Simulation summary

formula; space group; case; theory; remark; result
PdRhYZn (110); F-43m; d_slab = 9.1 Å; r2SCAN+D3(BJ)-ATM; doubtful; electronic density of states near the Fermi level (within about 0.2 eV) 0.452 states/eV per atom
Cu2InMg; -; (110) slab, ≈11 Å thick, Cu → Au substitution at the outermost Cu sites; HSE; -; electronic density of states near the Fermi level (within about 0.2 eV) 0.263 states/eV per atom
BaGe6Ir4 (001); I-42m; d_slab = 13.4 Å; r2SCAN+rVV10+SOC; -; electronic density of states near the Fermi level (within about 0.2 eV) 0.361 states/eV per atom
MoNb2W; Fm-3m; -; GGA-PBEsol; -; "electronic density of states near the Fermi level (within about 0.2 eV) 0.575 states/eV per atom; mean Fermi speed 8.209 10⁵ m/s"
Rh2PdSn; I4/mmm; (100) surface, 6.1 Å film; GGA-PBEsol; -; electronic density of states near the Fermi level (within about 0.2 eV) 1.332 states/eV per atom
MgCuSb; P63mc; (10-10) surface, 11.2 Å film; GGA-PBEsol; -; electronic density of states near the Fermi level (within about 0.2 eV) 0.199 states/eV per atom
Mo4Si3W (101); I4/mcm; d_slab = 8.7 Å; r²SCAN; -; electronic density of states near the Fermi level (within about 0.2 eV) 0.757 states/eV per atom
FeGaV; -; (110) slab, ≈10 Å thick, Ga → Zn substitution at the outermost Ga sites; GGA-PBEsol; -; "electronic density of states near the Fermi level (within about 0.2 eV) 0.846 states/eV per atom; near-EF spin polarization 7.43 %"
In2Pt; I4/mcm; -; r2SCAN+SOC; -; electronic density of states near the Fermi level (within about 0.2 eV) 0.377 states/eV per atom
PtRh3; I4/mmm; -; BEEF-vdW; -; "electronic density of states near the Fermi level (within about 0.2 eV) 1.551 states/eV per atom; mean Fermi speed 4.078 10⁵ m/s"
NbPd2 (100); I4/mmm; d_slab = 6.7 Å; GGA-PBEsol; -; electronic density of states near the Fermi level (within about 0.2 eV) 1.251 states/eV per atom
Bi5GePt3 (10-10); P31m; d_slab = 22.7 Å; HSE; -; electronic density of states near the Fermi level (within about 0.2 eV) 0.349 states/eV per atom
Ir3Zn7 (100); C2/m; d_slab = 6.7 Å; GGA-PBEsol; -; electronic density of states near the Fermi level (within about 0.2 eV) 0.394 states/eV per atom
Ag2Al2Ba (100); I4/mmm; d_slab = 8.9 Å; DFT-LDA; -; electronic density of states near the Fermi level (within about 0.2 eV) 0.567 states/eV per atom
Ga2IrRuSr; I-4m2; -; MS1; -; electronic density of states near the Fermi level (within about 0.2 eV) 0.741 states/eV per atom
C2CaCoFe; I-4m2; -; HSE; -; electronic density of states near the Fermi level (within about 0.2 eV) 0.199 states/eV per atom
MgNiSi (010); Pnma; d_slab = 9.9 Å; DFT-LDA; -; electronic density of states near the Fermi level (within about 0.2 eV) 0.433 states/eV per atom
NScSnTi (11-20); P6_3mc; d_slab = 7.9 Å; GAM; -; electronic density of states near the Fermi level (within about 0.2 eV) 0.627 states/eV per atom
CoNiTiZn; F-43m; -; DFT-LDA; -; "electronic density of states near the Fermi level (within about 0.2 eV) 0.885 states/eV per atom; mean Fermi speed 2.726 10⁵ m/s"
CaIrGaSn; Cmc21; (010) surface, 10.5 Å film; SCAN+rVV10; doubtful; electronic density of states near the Fermi level (within about 0.2 eV) 0.506 states/eV per atom
AlCuNi (110); I4mm; d_slab = 4.1 Å; GGA-PBEsol; -; electronic density of states near the Fermi level (within about 0.2 eV) 0.544 states/eV per atom
CuPtZr4; P4/mmm; -; HSE; -; electronic density of states near the Fermi level (within about 0.2 eV) 0.497 states/eV per atom
MgPdRhZn (110); F-43m; d_slab = 6.4 Å; r2SCAN+SOC; -; electronic density of states near the Fermi level (within about 0.2 eV) 0.381 states/eV per atom
InNp2Pt2 (100); P4/mbm; d_slab = 11.4 Å; r2SCAN+SOC; -; "electronic density of states near the Fermi level (within about 0.2 eV) 0.834 states/eV per atom; highest spin magnetic moment among all atomic sites 3.871 Bohr magnetons; magnitude of the largest atomic orbital magnetic moment 1.521 Bohr magnetons"
IrPdSi2; Pmc2_1; -; r²SCAN; -; electronic density of states near the Fermi level (within about 0.2 eV) 0.194 states/eV per atom
PtTa2Se6; C2/m; sheet, 2 layers; r2SCAN+D3(BJ); -; electronic density of states near the Fermi level (within about 0.2 eV) 0.153 states/eV per atom
Al6CoCu2Ru (11-20); P3m1; d_slab = 8.2 Å; BLYP; -; electronic density of states near the Fermi level (within about 0.2 eV) 0.480 states/eV per atom
Ag8Cr (001); I4/mmm; d_slab = 8.1 Å; r²SCAN; doubtful; "electronic density of states near the Fermi level (within about 0.2 eV) 0.320 states/eV per atom; near-EF spin polarization 8.57 %"
CuSb2Sn (110); I-42d; d_slab = 6.5 Å; r2SCAN+SOC; doubtful; electronic density of states near the Fermi level (within about 0.2 eV) 0.571 states/eV per atom
SbTaTi (100); I4/mmm; d_slab = 8.0 Å; HSE; -; electronic density of states near the Fermi level (within about 0.2 eV) 0.479 states/eV per atom
Nb3Ti7; C2/m; -; HSE; -; electronic density of states near the Fermi level (within about 0.2 eV) 1.079 states/eV per atom
AgAl4 (101); I4/mmm; d_slab = 8.5 Å; GGA-PBEsol; doubtful; electronic density of states near the Fermi level (within about 0.2 eV) 0.382 states/eV per atom